{"formula": "bare NiAl(110) vs. amorphous SiO2 (4.1 OH nm⁻²)", "case": "initial uptake of tricarbonyl(trimethylenemethane)ruthenium with no inhibitor, precursor partial pressure 10 Pa", "xc": "transition-state theory on r2SCAN+rVV10 (no better than guessing on published processes)", "remark": "this method missed its lab check on sticking probabilities; first steps on ideal surfaces, not a film's selectivity; one patch of a glass that a learned potential made; the reference surface relaxed to a lower form; the slab has a lower form; this approach missed its lab check on selectivity; uptake on NiAl(110) may be too high", "orders of magnitude in uptake-rate ratio, NiAl(110) over SiO2, at 150 °C": 7.6}